* C at the Σ13 (320)[001] symmetric tilt grain boundary in fcc Cu, substituting on the most compressed Cu site, one solute atom per 0.69 nm²: DFT (r2SCAN) (remark: this method missed its lab check) solute trapping energy relative to an interstitial site in bulk Cu, negative if trapped -0.57 eV